Simulation summary

Compound  System  Method  Remark  Result
α-cristobalite SiO2(101) with 4.9 single silanols per nm²  O atom (in Cl3H2HfO3Ti; bonded to H, Hf and Ti) of the adsorbed product of the step Hf-O-H* + TiCl4 → Hf-O-TiCl3* + HCl (earlier: HfCl4 binds at O-H and loses Cl as HCl, then H2O replaces the grafted group's Cl with OH, releasing HCl (three times)), coverage 0.61 per nm²  r2SCAN+rVV10  the product may have lower forms  bond length d(O-H) 0.96 Å; bond length d(O-Hf) 2.04 Å; bond length d(O-Ti) 2.15 Å; z − z(top heavy atom of the adsorbate-free surface) 2.5 Å
hydroxylated α-Al2O3(0001), with 15.3 bridging OH per nm²  surface O atom (bonded to H and 2 Al, and to Mo of the adsorbate; donating 2 H bonds to O; level with the adsorbate-free surface's top heavy atom; one of 2 alike) beside the adsorbed product of the step O-H* + MoOCl4 → O-MoOCl3* + HCl, coverage 0.73 per nm²  r2SCAN+rVV10  the product may have lower forms  bond length d(O-H) 0.98 Å; distance from O to its nearest bonded Al neighbour 1.88 Å; longest O-Al bond distance 1.97 Å; surface–adsorbate O–Mo bond length 2.30 Å; shortest donated H···O hydrogen-bond length 2.05 Å